1. tetragonal lanthanum niobate in I41/a, #88: SevenNet-l3i5 (machine-learned potential) (remark: doubtful: the cell is unstable against strain in DFT) Voigt–Reuss–Hill shear modulus 20.26 GPa, Young's modulus (Voigt–Reuss–Hill average) 57.14 GPa, elastic stiffness constant C11 169.5 GPa, elastic stiffness constant C12 103.4 GPa, elastic stiffness constant C13 68.54 GPa, elastic stiffness constant C33 144.3 GPa
2. orthorhombic Y2SeSTe in Imm2, #44: PET-OMAD-S (machine-learned potential) Voigt–Reuss–Hill shear modulus 23.89 GPa, Young's modulus (Voigt–Reuss–Hill average) 60.59 GPa, alloy formation enthalpy from the Immm parent compounds Y2Se2Te and Y2S2Te 10.65 meV atom⁻¹, isotropic Poisson ratio (VRH) 0.268, longitudinal sound velocity v_l (polycrystalline) 4.033 km/s, shear sound speed (polycrystalline) 2.271 km/s
3. tetragonal SnZrSiGeO8 in I-4m2, #119: SevenNet-0 (machine-learned potential) Voigt–Reuss–Hill shear modulus 79.39 GPa, Young's modulus (Voigt–Reuss–Hill average) 208.6 GPa, elastic stiffness constant C11 323.7 GPa, elastic stiffness constant C12 63.30 GPa, elastic stiffness constant C13 131.3 GPa, elastic stiffness constant C33 423.1 GPa
4. orthorhombic Ni5Ti in Cmmm, #65: EAM (force field) Voigt–Reuss–Hill shear modulus 69.46 GPa, Young's modulus (Voigt–Reuss–Hill average) 181.8 GPa, isotropic Poisson ratio (VRH) 0.309, longitudinal sound velocity v_l (polycrystalline) 5.583 km/s, shear sound speed (polycrystalline) 2.936 km/s, elastic-constant Debye temperature T_D 430.3 K
5. Cd2Zn3SSe4 in C2: PET-OMAD-S (machine-learned potential) Voigt–Reuss–Hill shear modulus 22.73 GPa, Young's modulus (Voigt–Reuss–Hill average) 60.51 GPa, isotropic Poisson ratio (VRH) 0.331, longitudinal sound velocity v_l (polycrystalline) 4.097 km/s, shear sound speed (polycrystalline) 2.059 km/s, elastic-constant Debye temperature T_D 239.0 K
6. Si2Ge in P43212: DFT (r2SCAN) Voigt–Reuss–Hill shear modulus 65.55 GPa, Young's modulus (Voigt–Reuss–Hill average) 154.3 GPa, elastic stiffness constant C11 206.9 GPa, elastic stiffness constant C12 21.47 GPa, elastic stiffness constant C13 36.97 GPa, elastic stiffness constant C33 124.8 GPa
7. monoclinic Al2Si2O7 in P21/c, #14: DFT (PBEsol) Voigt–Reuss–Hill shear modulus 79.60 GPa, Young's modulus (Voigt–Reuss–Hill average) 200.4 GPa, isotropic Poisson ratio (VRH) 0.259, longitudinal sound velocity v_l (polycrystalline) 8.739 km/s, shear sound speed (polycrystalline) 4.983 km/s
8. Zr3Ni4SiGe3 in Imm2: MACE-MPA-0 (machine-learned potential) Voigt–Reuss–Hill shear modulus 89.80 GPa, Young's modulus (Voigt–Reuss–Hill average) 226.7 GPa, highest Γ-point phonon frequency of the simulation cell 352.7 cm⁻¹, alloy formation enthalpy from the Immm parent compounds Zr3Ni4Ge4 and Zr3Ni4Si4 12.97 meV atom⁻¹, isotropic Poisson ratio (VRH) 0.262, longitudinal sound velocity v_l (polycrystalline) 6.073 km/s
9. monoclinic CuPtPd5Co4Fe in Pm, #6: MACE-MPA-0 (machine-learned potential) Voigt–Reuss–Hill shear modulus 81.13 GPa, Young's modulus (Voigt–Reuss–Hill average) 211.3 GPa, highest Γ-point phonon frequency of the simulation cell 233.4 cm⁻¹, alloy formation enthalpy from the Pmm2 parent compounds FeCo4Pt6Cu and FeCo4Pd6Cu -5.863 meV atom⁻¹, isotropic Poisson ratio (VRH) 0.302, longitudinal sound velocity v_l (polycrystalline) 5.103 km/s
10. In3Ga3SeTe5 in Cm: rVV10 Voigt–Reuss–Hill shear modulus 13.52 GPa, Young's modulus (Voigt–Reuss–Hill average) 34.28 GPa, isotropic Poisson ratio (VRH) 0.268
11. tetragonal SrRbCl3 in P4/mbm, #127: PET-OMat-S+D3(BJ) (machine-learned potential) Voigt–Reuss–Hill shear modulus 9.55 GPa, Young's modulus (Voigt–Reuss–Hill average) 25.07 GPa, elastic stiffness constant C11 29.06 GPa, elastic stiffness constant C12 20.11 GPa, elastic stiffness constant C13 11.47 GPa, elastic stiffness constant C33 60.75 GPa
12. tetragonal AgPd2Sr2 in P4/mbm, #127: SevenNet-l3i5 (machine-learned potential) Voigt–Reuss–Hill shear modulus 18.10 GPa, Young's modulus (Voigt–Reuss–Hill average) 48.36 GPa, elastic stiffness constant C11 62.56 GPa, elastic stiffness constant C12 37.10 GPa, elastic stiffness constant C13 42.70 GPa, elastic stiffness constant C33 76.66 GPa
13. Ba2SiSe3S in P21: MACE-MPA-0 (machine-learned potential) Voigt–Reuss–Hill shear modulus 13.19 GPa, Young's modulus (Voigt–Reuss–Hill average) 34.05 GPa, highest Γ-point phonon frequency of the simulation cell 505.4 cm⁻¹, alloy formation enthalpy from the P21/m parent compounds Ba2SiSe4 and Ba2SiS4 -4.609 meV atom⁻¹, isotropic Poisson ratio (VRH) 0.291, longitudinal sound velocity v_l (polycrystalline) 3.189 km/s
14. monoclinic Sn3Sr2O8 in C2/m, #12: DFT (PBEsol) Voigt–Reuss–Hill shear modulus 44.17 GPa, Young's modulus (Voigt–Reuss–Hill average) 116.8 GPa, isotropic Poisson ratio (VRH) 0.322, longitudinal sound velocity v_l (polycrystalline) 5.451 km/s, shear sound speed (polycrystalline) 2.793 km/s
15. Ir4CuAl5 in P4/mmm: PET-MAD-S 1.6 (machine-learned potential) Voigt–Reuss–Hill shear modulus 90.42 GPa, Young's modulus (Voigt–Reuss–Hill average) 232.1 GPa, elastic stiffness constant C11 296.7 GPa, elastic stiffness constant C12 109.0 GPa, elastic stiffness constant C13 151.1 GPa, elastic stiffness constant C33 204.9 GPa
16. Ti5Sb3 in I4/mcm: PET-OMat-S (machine-learned potential) Voigt–Reuss–Hill shear modulus 48.63 GPa, Young's modulus (Voigt–Reuss–Hill average) 127.6 GPa, elastic stiffness constant C11 211.8 GPa, elastic stiffness constant C12 92.49 GPa, elastic stiffness constant C13 60.58 GPa, elastic stiffness constant C33 178.9 GPa
17. orthorhombic GaZr3N in Cmcm, #63: MACE-MPA-0 (machine-learned potential) Voigt–Reuss–Hill shear modulus 76.26 GPa, Young's modulus (Voigt–Reuss–Hill average) 195.0 GPa, isotropic Poisson ratio (VRH) 0.278, longitudinal sound velocity v_l (polycrystalline) 5.964 km/s, shear sound speed (polycrystalline) 3.305 km/s, elastic-constant Debye temperature T_D 426.3 K
18. triclinic Bi2BaF12 in P-1, #2: SevenNet-l3i5+D3(BJ) (machine-learned potential) Voigt–Reuss–Hill shear modulus 10.71 GPa, Young's modulus (Voigt–Reuss–Hill average) 26.90 GPa, isotropic Poisson ratio (VRH) 0.255
19. tetragonal AgTaHf in P4/nmm, #129: PET-OMat-S (machine-learned potential) Voigt–Reuss–Hill shear modulus 56.27 GPa, Young's modulus (Voigt–Reuss–Hill average) 147.6 GPa, elastic stiffness constant C11 178.4 GPa, elastic stiffness constant C12 107.0 GPa, elastic stiffness constant C13 104.9 GPa, elastic stiffness constant C33 181.4 GPa
20. trigonal HgCdBeS3 in P3m1, #156: MACE-MPA-0 (machine-learned potential) Voigt–Reuss–Hill shear modulus 17.39 GPa, Young's modulus (Voigt–Reuss–Hill average) 47.41 GPa, elastic stiffness constant C11 77.10 GPa, elastic stiffness constant C12 44.82 GPa, elastic stiffness constant C13 38.79 GPa, elastic stiffness constant C33 128.5 GPa
21. Pt8Te in I4/mmm: PET-OMat-S (machine-learned potential) Voigt–Reuss–Hill shear modulus 25.84 GPa, Young's modulus (Voigt–Reuss–Hill average) 74.38 GPa, elastic stiffness constant C11 276.3 GPa, elastic stiffness constant C12 147.7 GPa, elastic stiffness constant C13 193.7 GPa, elastic stiffness constant C33 224.1 GPa
22. tetragonal Ag2MgGeSe4 in I-4, #82: PET-OMat-S (machine-learned potential) Voigt–Reuss–Hill shear modulus 14.62 GPa, Young's modulus (Voigt–Reuss–Hill average) 39.59 GPa, elastic stiffness constant C11 58.84 GPa, elastic stiffness constant C12 40.92 GPa, elastic stiffness constant C13 38.50 GPa, elastic stiffness constant C33 55.16 GPa
23. tetragonal VZnAgO4 in I-4, #82: DFT (PBEsol) Voigt–Reuss–Hill shear modulus 15.49 GPa, Young's modulus (Voigt–Reuss–Hill average) 42.99 GPa, elastic stiffness constant C11 80.20 GPa, elastic stiffness constant C12 47.94 GPa, elastic stiffness constant C13 59.83 GPa
24. trigonal Cu2ScYO4 in P-3m1, #164: DFT (PBEsol) Voigt–Reuss–Hill shear modulus 38.25 GPa, Young's modulus (Voigt–Reuss–Hill average) 104.9 GPa, elastic stiffness constant C11 193.8 GPa, elastic stiffness constant C12 72.85 GPa, elastic stiffness constant C13 102.8 GPa
25. trigonal NbTa2CN2 in P3m1, #156: PET-OMat-S (machine-learned potential) Voigt–Reuss–Hill shear modulus 192.0 GPa, Young's modulus (Voigt–Reuss–Hill average) 477.9 GPa, elastic stiffness constant C11 553.4 GPa, elastic stiffness constant C12 162.4 GPa, elastic stiffness constant C13 170.2 GPa, elastic stiffness constant C33 714.4 GPa
26. monoclinic Tl5LaS4 in C2/m, #12: PET-OMat-S (machine-learned potential) Voigt–Reuss–Hill shear modulus 10.09 GPa, Young's modulus (Voigt–Reuss–Hill average) 24.14 GPa, isotropic Poisson ratio (VRH) 0.196, longitudinal sound velocity v_l (polycrystalline) 2.020 km/s, shear sound speed (polycrystalline) 1.242 km/s, elastic-constant Debye temperature T_D 127.6 K
27. orthorhombic CsHO in Cmc21, #36: DFT (r2SCAN) Voigt–Reuss–Hill shear modulus 10.94 GPa, Young's modulus (Voigt–Reuss–Hill average) 28.08 GPa, isotropic Poisson ratio (VRH) 0.283, longitudinal sound velocity v_l (polycrystalline) 2.844 km/s, shear sound speed (polycrystalline) 1.564 km/s, elastic-constant Debye temperature T_D 196.1 K
28. tetragonal Al2Ru4Sc3Lu3 in I4/mmm, #139: PET-OMAD-S (machine-learned potential) Voigt–Reuss–Hill shear modulus 56.69 GPa, Young's modulus (Voigt–Reuss–Hill average) 144.7 GPa, highest Γ-point phonon frequency of the simulation cell 273.2 cm⁻¹, alloy formation enthalpy from the P4/mmm parent compounds Sc3Ru2Al and Lu3Ru2Al 20.49 meV atom⁻¹, isotropic Poisson ratio (VRH) 0.276, longitudinal sound velocity v_l (polycrystalline) 4.611 km/s
29. triclinic Be2GeSiAs3P in P1, #1: MACE-MPA-0+D3(BJ) (machine-learned potential) Voigt–Reuss–Hill shear modulus 46.46 GPa, Young's modulus (Voigt–Reuss–Hill average) 119.3 GPa, highest Γ-point phonon frequency of the simulation cell 578.7 cm⁻¹, alloy formation enthalpy from the I-4 parent compounds Be2GeSiP4 and Be2GeSiAs4 -1.053 meV atom⁻¹, isotropic Poisson ratio (VRH) 0.284, longitudinal sound velocity v_l (polycrystalline) 6.048 km/s
30. Sc2TeS in R3m: PET-OMAD-S (machine-learned potential) Voigt–Reuss–Hill shear modulus 54.51 GPa, Young's modulus (Voigt–Reuss–Hill average) 134.3 GPa, elastic stiffness constant C11 143.6 GPa, elastic stiffness constant C12 39.08 GPa, elastic stiffness constant C13 58.20 GPa, elastic stiffness constant C33 159.2 GPa
31. orthorhombic InGa3AsBiSb2 in Fmm2, #42: PET-OMAD-S (machine-learned potential) Voigt–Reuss–Hill shear modulus 22.28 GPa, Young's modulus (Voigt–Reuss–Hill average) 57.72 GPa, highest Γ-point phonon frequency of the simulation cell 222.8 cm⁻¹, alloy formation enthalpy from the Pmm2 parent compounds InGa3AsSb3 and InGa3AsBi3 3.914 meV atom⁻¹, isotropic Poisson ratio (VRH) 0.295, longitudinal sound velocity v_l (polycrystalline) 3.555 km/s
32. tetragonal Hg4BeTe5 in I-4, #82: SevenNet-l3i5 (machine-learned potential) Voigt–Reuss–Hill shear modulus 13.54 GPa, Young's modulus (Voigt–Reuss–Hill average) 36.26 GPa, elastic stiffness constant C11 52.58 GPa, elastic stiffness constant C12 28.16 GPa, elastic stiffness constant C13 32.34 GPa, elastic stiffness constant C33 48.34 GPa